DFT results

m-ZrO<sub>2</sub>, Vac<sub>O</sub>–Sc<sub>Zr</sub>, charge 0, spin 1/2, on the O site with 3 Zr at a mean 2.09 Å, about C1 symmetry, nucleus: Zr with 6 O at 2.04 to 2.26 Å, 3.45 Å from the atom with the most spin
functional: PBEsol on HSE06 geometries
remark: not checked against measurements
quadrupole coupling eQVzz/h of ⁹¹Zr: -42.8 MHz